DFT results

Q: What does LDA (VWN) give for tetragonal Ta<sub>2</sub>Mo [P4/mmm]?
A: The density of states within about 0.4 eV of the Fermi level is 0.950 states/eV per atom.

Q: What does r2SCAN+rVV10 give for FePt2Ni [Cmmm]?
A: The density of states within about 0.4 eV of the Fermi level is 0.632 states/eV per atom, the spin polarisation near the Fermi level is -55.60 % and the largest spin moment on one atom is 3.491 μB.

Q: What does rVV10 give for monoclinic HgSe [C2/m]?
A: The density of states within about 0.4 eV of the Fermi level is 0.280 states/eV per atom and the highest zone-centre vibration of the computed cell is 176.7 cm⁻¹.

Q: What does optB86b-vdW give for Mg4Sc4ZnCu [Cmmm]?
A: The density of states within about 0.4 eV of the Fermi level is 0.958 states/eV per atom.

Task: estimate the PBEsol result for AgPS [Pnma] (at 4.5 GPa).
Answer: density of states within about 0.4 eV of the Fermi level 0.067 states/eV per atom

Task: estimate the r²SCAN result for orthorhombic BaAu<sub>2</sub>GaGe [F222].
Answer: density of states within about 0.4 eV of the Fermi level 0.442 states/eV per atom

Q: What does r²SCAN give for orthorhombic Zr<sub>3</sub>Co<sub>6</sub>AlIn<sub>2</sub> [Immm]?
A: The density of states within about 0.4 eV of the Fermi level is 0.632 states/eV per atom, the spin polarisation near the Fermi level is 7.18 %, the highest zone-centre vibration of the computed cell is 305.5 cm⁻¹, the largest spin moment on one atom is 0.869 μB and the energy of mixing from ZrCo2Al and ZrCo2In in the Fm-3m structure is 2.502 meV/atom.

Q: What does r²SCAN give for orthorhombic Sn<sub>4</sub>SiGe<sub>5</sub> [Imm2]?
A: The density of states within about 0.4 eV of the Fermi level is 0.073 states/eV per atom, the highest zone-centre vibration of the computed cell is 357.2 cm⁻¹ and the energy of mixing from Sn2Si3 and Sn2Ge3 in the Imm2 structure is -0.297 meV/atom.

Task: estimate the N12 result for cubic Hf<sub>6</sub>AuSn [Pm-3].
Answer: density of states within about 0.4 eV of the Fermi level 0.819 states/eV per atom

Q: What does revTPSS give for orthorhombic Ta<sub>2</sub>NbN<sub>3</sub> [Ima2]?
A: The density of states within about 0.4 eV of the Fermi level is 0.128 states/eV per atom.

Q: What does v2-sregTM give for tetragonal Hf<sub>3</sub>Nb<sub>5</sub>Ru<sub>4</sub> [I4/mmm] (uniaxial strain ∥ [001]: +2%, transverse dimensions constant)?
A: The density of states within about 0.4 eV of the Fermi level is 0.770 states/eV per atom.

Q: What does HISS give for tetragonal Pd<sub>5</sub>Ag<sub>4</sub> [I4/mmm]?
A: The density of states within about 0.4 eV of the Fermi level is 0.331 states/eV per atom.